Calculated properties

According to transition-state theory on r²SCAN+rVV10, the etch step (*Si)2(*SiI)SiI + HI(g) → (*Si)2SiI2 + *SiHI (HI breaking the Si-Si dimer bond) on (2×1)-reconstructed Si(100) carrying one I on every dimer atom (1.18 nm^2 surface supercell) (remark: this method missed its lab check on barriers; a lower path may exist; includes the strain of a crowded layer) has a log10(rate/s⁻¹) per free site, from the gas at 1 Torr and 25 °C of -35.0, a log10(rate/s⁻¹) per free site, from the gas at 1 Torr and 250 °C of -19.2, a log10(rate/s⁻¹) per free site, from the gas at 1 Torr and 600 °C of -10.8, a log10 of the rate constant (s⁻¹) from the adsorbed state at 25 °C of -28.7 and a log10 of the rate constant (s⁻¹) from the adsorbed state at 250 °C of -11.6.
According to transition-state theory on rev-vdW-DF2//r²SCAN+rVV10, the reaction O-SiMe2(NMe2)* + NH2 → O-SiMe(NMe2)(CH2)* + NH3 (hydrogen abstraction by a radical; following O-H* + SiMe2(NMe2)2 → O-SiMe2(NMe2)* + HNMe2; the grafted Si is bonded to one O of the surface) on α-cristobalite SiO2(101) surface with a single-silanol density of 4.9 nm⁻² (periodic surface cell, 1.63 nm²) (remark: not checked against measurements; depends on whether the radical takes a hydrogen bond) has a log10(rate/s⁻¹) per free site from the gas at 1 Torr, 100 °C of 3.4, a log10(rate/s⁻¹) per free site from the gas at 1 Torr, 200 °C of 3.4, a log10(rate/s⁻¹) per free site from the gas at 1 Torr, 300 °C of 3.4, a log10(rate/s⁻¹) per free site from the gas at 1 Torr, 400 °C of 3.4, a log10 of the rate constant in s⁻¹ from the adsorbed state at 100 °C of 10.3 and a log10 of the rate constant in s⁻¹ from the adsorbed state at 200 °C of 10.7.
At the transition-state theory on HSE06-D3(BJ)//r²SCAN+rVV10 level, the etch step (*N)2(*NH)SiF + H2O(g) → (*N)2SiF(OH)···*NH2 (H2O adding across the Si-N back bond (to *NH); biaxially strained by +4%) on (0001)-oriented β-Si3N4 covered by NH2 and NH species at respective areal densities of 6.0 and 6.0 per nm² (supercell cross-section 1.62 nm²) (remark: r2SCAN+rVV10 missed its lab check on barriers) shows a log10(r/s⁻¹) for barrier crossing per vacant site from the gas at 1 Torr and 25 °C of -17.4, a log10(r/s⁻¹) for barrier crossing per vacant site from the gas at 1 Torr and 250 °C of -9.3, a log10(r/s⁻¹) for barrier crossing per vacant site from the gas at 1 Torr and 600 °C of -4.9, a log10 of the rate constant in s⁻¹ for reaction from the adsorbed state at 25 °C of -14.1, a log10 of the rate constant in s⁻¹ for reaction from the adsorbed state at 250 °C of -3.6 and a log10 of the rate constant in s⁻¹ for reaction from the adsorbed state at 600 °C of 2.0.
At the transition-state theory on HSE06-D3(BJ)//r²SCAN+rVV10 level, the reaction GaCH3(g) + H* → GaH(CH3)* (insertion in a surface bond) at a surface Ge atom next to Si on H-covered Si(001)-2×1 (2.36 nm² cell) (remark: not checked against measurements) shows a log10(r/s⁻¹) per free site from the gas at 1 Torr and 400 °C of 0.8, a log10(r/s⁻¹) per free site from the gas at 1 Torr and 600 °C of 1.4, a log10(r/s⁻¹) per free site from the gas at 1 Torr and 800 °C of 1.7, a log10(r/s⁻¹) per free site from the gas at 1 Torr and 1000 °C of 2.0, a log10 of the rate constant (s⁻¹) for reaction from the adsorbed state at 400 °C of 4.8 and a log10 of the rate constant (s⁻¹) for reaction from the adsorbed state at 600 °C of 6.5.
At the transition-state theory on r²SCAN+rVV10 level, the etch step CHF3(g) → CHF2 (on 1 Cu) + F (on 3 Cu) (CHF3 breaking its C-F bond) on bare Cu(100) (1.01 nm² cell) (remark: not checked against measurements) shows a log10(rate/s⁻¹) per free site, from the gas at 1 Torr and 25 °C of -17.9, a log10(rate/s⁻¹) per free site, from the gas at 1 Torr and 250 °C of -8.7, a log10(rate/s⁻¹) per free site, from the gas at 1 Torr and 600 °C of -3.4, a log10 of the rate constant (s⁻¹) from the adsorbed state at 25 °C of -11.4, a log10 of the rate constant (s⁻¹) from the adsorbed state at 250 °C of -0.8 and a log10 of the rate constant (s⁻¹) from the adsorbed state at 600 °C of 4.9.
According to transition-state theory on HSE06-D3(BJ)//r²SCAN+rVV10, the etch step *Ga + *OH + HF(g) → *Ga-F + H2O(g) (HF turning OH into H2O, with its F going to Ga) on amorphous InGaZnO4 with 6.9 OH per nm² (1.16 nm² cell) (remark: not checked against measurements; one patch of a glass that a learned potential made; the barrier may be largely the molecule's release from another site; the products lie above the transition state; the surface is metastable, as it has a lower form) has a log10(rate/s⁻¹) per free site, from the gas at 1 Torr and 600 °C of 4.1, a log10 of the rate constant (s⁻¹) from the adsorbed state at 25 °C of 6.7, a log10 of the rate constant (s⁻¹) from the adsorbed state at 250 °C of 8.9 and a log10 of the rate constant (s⁻¹) from the adsorbed state at 600 °C of 10.1.
According to transition-state theory on r²SCAN+rVV10, the ligand transfer F* + SiHCl(CH3)2 → Cl* + SiHF(CH3)2, which hands Cl to a top Zr atom (originally bonded to 6 F) on ZrF4 (β polymorph), (-111) surface (1.80 nm^2 surface supercell) (remark: this method missed its lab check on barriers; the barrier may be largely the molecule's release from another site) has a log10(rate/s⁻¹) per free site, from the gas at 1 Torr and 150 °C of -4.2, a log10(rate/s⁻¹) per free site, from the gas at 1 Torr and 250 °C of -3.3, a log10(rate/s⁻¹) per free site, from the gas at 1 Torr and 350 °C of -2.7, a log10 of the rate constant (s⁻¹) from the adsorbed state at 150 °C of 0.8, a log10 of the rate constant (s⁻¹) from the adsorbed state at 250 °C of 3.0 and a log10 of the rate constant (s⁻¹) from the adsorbed state at 350 °C of 4.4.
According to transition-state theory on r²SCAN+rVV10, the reaction P(SiH3)3(g) + Cl* → P(SiH3)2* + SiH3Cl(g) (exchange with a surface group; the two bonds swap partners) at a surface Ge atom on Ge(001)-(2×1):Cl (periodic surface cell, 2.56 nm²) (remark: not checked against measurements) has a log10(rate/s⁻¹) per free site from the gas at 1 Torr, 300 °C of -4.7, a log10(rate/s⁻¹) per free site from the gas at 1 Torr, 400 °C of -4.2, a log10(rate/s⁻¹) per free site from the gas at 1 Torr, 500 °C of -3.8, a log10 of the rate constant in s⁻¹ from the adsorbed state at 300 °C of 5.2, a log10 of the rate constant in s⁻¹ from the adsorbed state at 400 °C of 6.0 and a log10 of the rate constant in s⁻¹ from the adsorbed state at 500 °C of 6.6.
According to transition-state theory on rev-vdW-DF2//r²SCAN+rVV10, the reaction In(CH3)3(g) → In(CH3)2* + CH3* (dissociative adsorption; In(CH3)2 goes to the N atom and CH3 to the Ga atom) at two bonded surface atoms (bare Ga and bare N) on GaN(11-20) clean surface (periodic surface cell, 1.14 nm²) (remark: r2SCAN+rVV10 missed its lab check on barriers; a lower path may exist) has a log10(rate/s⁻¹) per free site from the gas at 1 Torr, 1100 °C of 3.9, a log10 of the rate constant in s⁻¹ from the adsorbed state at 700 °C of 11.4, a log10 of the rate constant in s⁻¹ from the adsorbed state at 900 °C of 11.7 and a log10 of the rate constant in s⁻¹ from the adsorbed state at 1100 °C of 12.0.
According to transition-state theory on ωB97M-V//r²SCAN+rVV10, the ligand transfer F* + HCl → Cl* + HF, which hands Cl to a top Hf atom (originally bonded to 5 F and 1 O) on a-HfO2 with 6.7 F/nm² (1.19 nm^2 surface supercell) (remark: r2SCAN+rVV10 missed its lab check on barriers; a lower path may exist; one patch of a glass that a learned potential made; the barrier may be largely the molecule's release from another site; the products lie above the transition state; the surface is metastable, as it has a lower form) has a log10(rate/s⁻¹) per free site, from the gas at 1 Torr and 150 °C of 1.7, a log10(rate/s⁻¹) per free site, from the gas at 1 Torr and 250 °C of 1.9 and a log10(rate/s⁻¹) per free site, from the gas at 1 Torr and 350 °C of 2.0.
According to transition-state theory on r²SCAN+rVV10, the etch step *NH + HBr(g) → Br (on 1 Al) + *NH-H (HBr splitting its H-Br bond) on AlN(10-10) surface passivated with one fluorine atom on every top-layer aluminum and one hydrogen atom on every top-layer nitrogen (supercell cross-section 0.93 nm²) (remark: not checked against measurements) has a log10(r/s⁻¹) for barrier crossing per vacant site from the gas at 1 Torr and 25 °C of -29.4, a log10(r/s⁻¹) for barrier crossing per vacant site from the gas at 1 Torr and 250 °C of -15.9, a log10(r/s⁻¹) for barrier crossing per vacant site from the gas at 1 Torr and 600 °C of -8.6, a log10 of the rate constant in s⁻¹ for reaction from the adsorbed state at 25 °C of -26.6, a log10 of the rate constant in s⁻¹ for reaction from the adsorbed state at 250 °C of -10.4 and a log10 of the rate constant in s⁻¹ for reaction from the adsorbed state at 600 °C of -1.8.
At the transition-state theory on ωB97M-V//r²SCAN+rVV10 level, the reaction SiH2(g) + H* → SiH3* (insertion in a surface bond) at a surface C atom at a step's edge on H-passivated 4H-SiC(0001) surface with bilayer steps (periodic surface cell, 2.62 nm²) (remark: not checked against measurements; a barrierless path may exist; a structure isn't fully relaxed) shows a log10(rate/s⁻¹) per free site from the gas at 1 Torr, 1100 °C of -0.2, a log10(rate/s⁻¹) per free site from the gas at 1 Torr, 1350 °C of 0.4 and a log10(rate/s⁻¹) per free site from the gas at 1 Torr, 1600 °C of 0.8.
According to transition-state theory on rev-vdW-DF2//r²SCAN+rVV10, the ligand transfer F* + SiCl4 → Cl* + SiFCl3, which hands Cl to a top Ti atom (originally bonded to 4 O and 2 F) on fluorinated anatase TiO2(101) at 10.3 F/nm² (1.16 nm^2 surface supercell) (remark: r2SCAN+rVV10 missed its lab check on barriers) has a log10(rate/s⁻¹) per free site, from the gas at 1 Torr and 150 °C of -13.0, a log10(rate/s⁻¹) per free site, from the gas at 1 Torr and 250 °C of -10.4, a log10(rate/s⁻¹) per free site, from the gas at 1 Torr and 350 °C of -8.6, a log10 of the rate constant (s⁻¹) from the adsorbed state at 150 °C of -4.7, a log10 of the rate constant (s⁻¹) from the adsorbed state at 250 °C of -1.6 and a log10 of the rate constant (s⁻¹) from the adsorbed state at 350 °C of 0.5.
At the transition-state theory on RPBE//r²SCAN+rVV10 level, the reaction SiH4(g) → SiH3* + H* (dissociative adsorption; SiH3 goes to the P atom and H to the In atom) at the two atoms of one dimer (bare In and bare P) on clean InP(001)-2×4 with mixed dimers (2.77 nm² cell) (remark: r2SCAN+rVV10 missed its lab check on barriers) shows a log10(rate/s⁻¹) per free site from the gas at 1 Torr, 400 °C of -4.3, a log10(rate/s⁻¹) per free site from the gas at 1 Torr, 550 °C of -2.9 and a log10(rate/s⁻¹) per free site from the gas at 1 Torr, 700 °C of -1.9.